Calculated properties

## L12 TiPt3 in Pm-3m, manganese incorporated on the platinum sublattice (Mn_Pt), sublattice concentration 1/24
DFT (r2SCAN) results
near-Fermi-level density of states (DOS, window half-width ≈ 0.4 eV): 0.568 states/eV per atom
spin polarisation in the vicinity of the Fermi level: -40.50 %
maximum local spin moment: 3.633 μB

## trigonal YPdSn in P31m
hybrid DFT (HSE06) results
near-Fermi-level density of states (DOS, window half-width ≈ 0.4 eV): 0.316 states/eV per atom

## orthorhombic La2Pt4PdGa3 in C222, germanium incorporated on the gallium sublattice (Ge_Ga) (8-fold site), sublattice concentration 1/9
DFT (PBEsol) results
remark: doubtful: it relaxed to a cell whose proportions differ from the given one's by over 8%
near-Fermi-level density of states (DOS, window half-width ≈ 0.4 eV): 0.478 states/eV per atom

## Sr3Cu2Ga7 in C2/m, Mn substituting for Cu, 1 in 6
DFT (PBEsol) results
near-Fermi-level density of states (DOS, window half-width ≈ 0.4 eV): 0.416 states/eV per atom
spin polarisation in the vicinity of the Fermi level: -5.56 %
total spin magnetic moment of the cell: 3.625 μB
maximum local spin moment: 3.314 μB

## MnAu12Ag3 in P4/mmm, neutral Mn-on-Au antisite (site 3 of 5), 32-atom cell
r²SCAN+rVV10 results
near-Fermi-level density of states (DOS, window half-width ≈ 0.4 eV): 0.310 states/eV per atom
spin polarisation in the vicinity of the Fermi level: -4.80 %
total spin magnetic moment of the cell: 13.44 μB
maximum local spin moment: 4.456 μB

## tetragonal Sc4TiN4 in I4/m, zirconium incorporated on the scandium sublattice (Zr_Sc), sublattice concentration 1/16
hybrid DFT (HSE06) results
near-Fermi-level density of states (DOS, window half-width ≈ 0.4 eV): 0.363 states/eV per atom

## tetragonal Cu3AsS4, gallium incorporated on the copper sublattice (Ga_Cu) (site 1 of 2), sublattice concentration 1/12
DFT (r2SCAN) results
near-Fermi-level density of states (DOS, window half-width ≈ 0.4 eV): 0.277 states/eV per atom

## orthorhombic Y4RhNi3 in Pmm2, iron incorporated on the nickel sublattice (Fe_Ni) (site 1 of 3), sublattice concentration 1/12
DFT (PBEsol) results
near-Fermi-level density of states (DOS, window half-width ≈ 0.4 eV): 0.757 states/eV per atom
spin polarisation in the vicinity of the Fermi level: -7.15 %
total spin magnetic moment of the cell: 1.124 μB
maximum local spin moment: 1.370 μB

## orthorhombic Sc4PdGa3 in Pmm2, neutral carbon interstitial (C_i), supercell of 32 atoms
hybrid DFT (HSE06) results
near-Fermi-level density of states (DOS, window half-width ≈ 0.4 eV): 0.473 states/eV per atom

## trigonal Mn6CN2 in P-31m, neutral hydrogen interstitial (H_i), supercell of 27 atoms
OFR2 results
near-Fermi-level density of states (DOS, window half-width ≈ 0.4 eV): 0.596 states/eV per atom
spin polarisation in the vicinity of the Fermi level: 8.56 %
total spin magnetic moment of the cell: 40.3 μB
maximum local spin moment: 2.361 μB

## orthorhombic LaNi4Si in Cmmm
BEEF-vdW results
near-Fermi-level density of states (DOS, window half-width ≈ 0.4 eV): 0.610 states/eV per atom

## monoclinic Sr2Ca2Au in C2/m
r²SCAN-L results
near-Fermi-level density of states (DOS, window half-width ≈ 0.4 eV): 1.070 states/eV per atom

## tetragonal Ta10W8CoRu in I4/mmm
hybrid DFT (HSE06) results
near-Fermi-level density of states (DOS, window half-width ≈ 0.4 eV): 0.519 states/eV per atom

## tetragonal La2CuZn4Al3 in P-4m2, neutral zinc vacancy (V_Zn) (site 3 of 3), supercell of 30 atoms
DFT (PBEsol) results
near-Fermi-level density of states (DOS, window half-width ≈ 0.4 eV): 0.558 states/eV per atom

## rhombohedral Ca3LaY3Te8 in R-3m
DFT (r2SCAN) results
near-Fermi-level density of states (DOS, window half-width ≈ 0.4 eV): 0.328 states/eV per atom

## tetragonal CrCo2Zn2 in I4/mmm, neutral cobalt-on-chromium antisite defect (Co_Cr), supercell of 25 atoms
DFT (r2SCAN) results
near-Fermi-level density of states (DOS, window half-width ≈ 0.4 eV): 0.734 states/eV per atom

## monoclinic Ba7LaBi2Se4 in Pm, closely spaced impurity pair
HISS results
near-Fermi-level density of states (DOS, window half-width ≈ 0.4 eV): 0.568 states/eV per atom

## orthorhombic Pd2In in Pnma
DFT (LDA) results
near-Fermi-level density of states (DOS, window half-width ≈ 0.4 eV): 0.395 states/eV per atom

## La3Al2I2 in P-1
DFT (LDA) results
near-Fermi-level density of states (DOS, window half-width ≈ 0.4 eV): 0.607 states/eV per atom

## monoclinic Zr7C2N5 in C2/m
OFR2 results
near-Fermi-level density of states (DOS, window half-width ≈ 0.4 eV): 0.281 states/eV per atom

## triclinic NbPtS2TeSe in P1
r²SCAN+D3(BJ) results
near-Fermi-level density of states (DOS, window half-width ≈ 0.4 eV): 0.469 states/eV per atom
E_mix (ref. NbPtS2Se2 and NbPtS2Te2, both Cm): 3.552 meV per atom

## monoclinic Hf3Co2Ni4Si6 in C2/m, zinc incorporated on the nickel sublattice (Zn_Ni) (site 1 of 2), sublattice concentration 1/12
DFT (r2SCAN) results
near-Fermi-level density of states (DOS, window half-width ≈ 0.4 eV): 0.404 states/eV per atom
spin polarisation in the vicinity of the Fermi level: -11.77 %
total spin magnetic moment of the cell: 8.552 μB
maximum local spin moment: 1.011 μB

## monoclinic LiYbW2O8 in P2/c, nitrogen incorporated on the oxygen sublattice (N_O) (site 1 of 4), sublattice concentration 1/32
DFT (PBEsol) results
remark: doubtful
near-Fermi-level density of states (DOS, window half-width ≈ 0.4 eV): 1.407 states/eV per atom

## tetragonal Ta2Si in I4/mcm, iron incorporated on the silicon sublattice (Fe_Si), sublattice concentration 1/8
LAK results
near-Fermi-level density of states (DOS, window half-width ≈ 0.4 eV): 0.509 states/eV per atom

## orthorhombic TaAu2 in Cmmm
hybrid DFT (HSE06) results
near-Fermi-level density of states (DOS, window half-width ≈ 0.4 eV): 0.250 states/eV per atom

## Ca2PtPd3Si4 in C222
DFT (PBEsol) results
near-Fermi-level density of states (DOS, window half-width ≈ 0.4 eV): 0.438 states/eV per atom

## rhombohedral V3RuNi3Si5 in R3m
DFT (r2SCAN) results
near-Fermi-level density of states (DOS, window half-width ≈ 0.4 eV): 0.442 states/eV per atom
spin polarisation in the vicinity of the Fermi level: 8.18 %
maximum local spin moment: 0.946 μB

## cubic V6MnIn in Pm-3
DFT (r2SCAN) results
near-Fermi-level density of states (DOS, window half-width ≈ 0.4 eV): 0.942 states/eV per atom

## monoclinic CoRuP2 in P2_1/m
HSE03 results
near-Fermi-level density of states (DOS, window half-width ≈ 0.4 eV): 0.216 states/eV per atom

## tetragonal Ag2CuSnSe4 in I-42m, neutral copper-on-silver antisite defect (Cu_Ag), supercell of 32 atoms
DFT (PBEsol) results
near-Fermi-level density of states (DOS, window half-width ≈ 0.4 eV): 0.470 states/eV per atom

## hexagonal Pt2Sn3 in P6_3/mmc
HSE12s results
near-Fermi-level density of states (DOS, window half-width ≈ 0.4 eV): 0.261 states/eV per atom

## cubic ordered Mg0.5Zn0.5Ag in Fm-3m
hybrid DFT (HSE06) results
near-Fermi-level density of states (DOS, window half-width ≈ 0.4 eV): 0.249 states/eV per atom